[r²SCAN] orthorhombic La2RhPd2 (Amm2): interband ε2 (3 eV) = 16, interband ε2 (5 eV) = 8.3
[r²SCAN] monoclinic Rh2CuZn6 (C2/m): width of hyperbolic range = 0.00 eV, mean interband ε2 from 800 to 2500 nm = 34
[r²SCAN] tetragonal Ce2Hf2O5Se2 (I4/mmm): other spins edge below the valence band top = 1.52 eV, other spins edge above the conduction band bottom = 0.17 eV
[r²SCAN] tetragonal SmCo2B2 (I4/mmm): resistivity times mean free path along worst axis = 18.5 ×10⁻¹⁶ Ω m²
[r²SCAN] trigonal SrRuTaO6 (P312): formation energy = -2.43 eV per atom
[r²SCAN] Ni2NbAl (P63/mmc): bulk modulus = 196 GPa
[r²SCAN] trigonal Sc4C (P-3m1) (remark: elastically unstable): elastic constant (C11) = 165 GPa, elastic constant (C12) = 43.0 GPa, elastic constant (C13) = 2.9 GPa, elastic constant (C33) = 152 GPa, elastic constant (C44) = -14.4 GPa, elastic constant (C14) = 1.7 GPa
[r²SCAN] AgTiVO5 (C2/c): energy above hull = 27 meV/atom, cohesive energy = 5.68 eV/atom, density = 4.73 g/cm³